First-principles data

compound & system & functional & remark & core-level Zr 3d5/2 binding energy (from the vacuum level of the adsorbate-free surface, calibrated to one measured line) [eV] \\
\hline
bare monoclinic ZrO2(-111) & surface Zr atom (bonded to 6 O, and to O of the adsorbate; 1.3 Å below the adsorbate-free surface's top heavy atom) beside intact adsorbed H2O, coverage 0.75 per nm² & r²SCAN ΔSCF on r²SCAN+rVV10 geometries & its lab check passed, but had no case like this; its calibration, in a metal, may not carry over; at best metastable, as a reacted form is lower; less sure for a transition metal in a compound & 186.81 \\